Crystal  Space group  Functional  Result
orthorhombic Ir3Cr2Ti  Pmma, no. 51  r2SCAN  largest atomic moment 2.79 μB; magnetisation 0.00 T; size of the spin polarisation at Fermi level 0.00 %; lead of parallel spins over the best other order -128 meV per magnetic atom
Mn2TiSi  P4/mmm  r2SCAN  largest atomic moment 2.14 μB; magnetisation 0.73 T; size of the spin polarisation at Fermi level 46 %